With r2SCAN meta-GGA, we obtain for monoclinic GaSc2Fe4MnY8O24 in P21/c a density of 5.55 g/cm³, an energy above competing phases of 18 meV/atom and a cohesive energy of 6.46 eV/atom.

With r2SCAN meta-GGA, we obtain for MgMn2Ga in I4/mmm a density of 5.38 g/cm³, an energy above competing phases of 86 meV/atom, a cohesive energy of 2.83 eV/atom and a states at Fermi level of 0.43 per eV per atom.

With r2SCAN meta-GGA, we obtain for hexagonal ZnBeCo2 in P-6m2 a density of 7.44 g/cm³, an energy above competing phases of 141 meV/atom, a cohesive energy of 3.66 eV/atom and a states at Fermi level of 0.70 per eV per atom.

Calculations on tetragonal AlIrMn in P4/mmm with r2SCAN meta-GGA yield a density of 10.91 g/cm³, an energy above competing phases of 34 meV/atom, a cohesive energy of 5.33 eV/atom and a states at Fermi level of 0.34 per eV per atom.